hybrid DFT (HSE06) predicts that V_Ga close to the coherent Al0.5Ga0.5N/GaN(0001) heterointerface, Al0.5Ga0.5N strained to GaN (6.2 Å into the GaN from interface 1, the Ga face, (0001), of GaN against Al0.5Ga0.5N, at a site bonded to 4 N) (remark: one site in one model) has a net spin moment of the cell at charge -1 of 2 μB, a closest N–N distance across the vacancy at charge -1 of 3.41 Å and a maximum on-site spin moment from Hirshfeld partitioning, on N, charge state -1 of 0.74 μB.
rev-vdW-DF2 predicts that the reaction ZnI2* → ZnI* + I* on Mo(110) (remark: this method missed its lab check) has a TS energy vs. gas-phase reactant of -3.72 eV.
r²SCAN on rescaled PBEsol geometries predicts that a freestanding 0.47-nm-diameter nanowire oriented along the [111] direction of Co (cobalt) (Fm-3m) (10 atoms per repeat) (remark: partly reconstructed from the ideal cut; a lower magnetic state may have been missed; the density wasn't fully converged) has a max. site magnetic moment of 2.02 μB, an algebraically smallest magnetic moment on any atom (largest moment defined as positive) of 1.98 μB and a sum of local magnetic moments per 10-atom cell of 20.02 μB.
DFT (PBEsol) gives zinc blende AlN with Ti on 2.08% of the cation sites and C on 2.08% of the anion sites (stress-free, one quasi-random Al47TiCN47 cell) (remark: not checked against measurements) a unit-cell dimension a of 4.385 Å.
DD-PBE0 on HSE06 geometries predicts that Os replacing Zr (OsZr) in monoclinic zirconium dioxide (charge +1, spin 3/2, about C1 symmetry, nucleus: Zr with 7 O at 2.04 to 2.35 Å, 3.38 Å from the atom with the most spin) (remark: hardly checked against measurements for such a metal; the isotropic part is numerically unsure by about 3 MHz; the isotropic part lacks core polarization) has a ⁹¹Zr isotropic hyperfine coupling constant of -5.81 MHz.
rev-vdW-DF2 gives adsorbed RhCl on Rh(100) a shortest Rh_ads–Rh_surf distance of 2.52 Å and an intra-adsorbate Rh–Cl bond length of 2.19 Å.
DFT (r2SCAN) gives cleavage on the (100) plane of VC (Fm-3m) (cut between atomic planes 2.07 Å apart, with V and C outermost on both sides) an unrelaxed separation energy at an opening displacement of 1.05 Å of 2.510 J m-2, an unrelaxed separation energy at an opening displacement of 1.4 Å of 2.916 J m-2, an unrelaxed separation energy at an opening displacement of 1.9 Å of 3.223 J m-2, an unrelaxed separation energy at an opening displacement of 2.6 Å of 3.418 J m-2, an unrelaxed separation energy at an opening displacement of 3.6 Å of 3.514 J m-2 and a rigid separation energy in the large-separation limit of 3.544 J m-2.
r²SCAN+rVV10 predicts that the band of the O-H stretch of weakly hydrogen-bonded OH bonded to Si (the higher in wavenumber of 2 such; 2 modes per cell) at the reacting site before the step O-SiMe3* + AlMe3 → O-AlMe2* + SiMe4 (earlier: SiMe3(NMe2) binds at O-H and loses NMe2 as HNMe2) on alpha-cristobalite SiO2 (101) surface carrying 4.9 × 10¹⁴ single silanols/cm² (1.6 nm² cell) (remark: such values missed their lab check in r2SCAN+rVV10) has a lower end of the band's harmonic frequency range of 3742 cm^-1 and an ω_harm (highest mode of the band) of 3760 cm^-1.
HISS gives a Ga vacancy near the interface of pseudomorphic In0.5Ga0.5As on InP(001) (8.1 Å into the In0.5Ga0.5As from interface 1, at a site bonded to 4 As) (remark: one site in one model; a metastable level in HSE06; a broken-symmetry spin state; the same calculation in HSE06 missed its lab check) an ε(-1/-2) − E_VBM, In0.5Ga0.5As of 0.42 eV.
r²SCAN with HSE06 band edges gives Ag substituting for Be in wurtzite beryllium oxide (P63mc, no. 186) (under the most favourable growth conditions for the dopant, Δμ_Ag = 0 eV and Δμ_Be = -4.85 eV relative to the elemental phases) (remark: not converged with the cell's size; the defect may not keep this charge in a larger cell; an unsure finite-size correction; not checked against measurements) an E_form at the VBM (q = +3) of 2.68 eV.
LAK on r²SCAN geometries predicts that InAlP2:Sn (P-4m2, [Sn] = 3.4×10²⁰ cm⁻³, 3.12% of Al sites) (ordered alloy, periodic array of neutral dopants, at the undoped r2SCAN lattice, no spin-orbit coupling) (remark: not checked against measurements) has a ΔEV on doping (host-core aligned) of -0.009 eV, an unfolded spectral weight of the valence band maximum of 99 %, a projection of the VBM state onto Sn of 0.3 %, a VB edge exchange splitting (minority spin minus majority spin) of 0.008 eV, a doping-induced conduction band edge shift (aligned at the host cores) of -0.015 eV and a retained spectral weight at the conduction band minimum (CBM) of 99 %.
ωB97X-D3(BJ) predicts that the gas-phase formation of HfH2Cl2 and AlH2Cl from HfHCl3 and AlH3 via ligand exchange has an entropy of reaction at 298 K and 1 bar of 18.5 J/(mol K) and a change in zero-point energy on reaction of 1.7 kJ mol⁻¹.